Computed values

PtTe2 (Cmcm); r²SCAN+rVV10; density of states at the Fermi level with spin-orbit coupling: 0.34 per eV per atom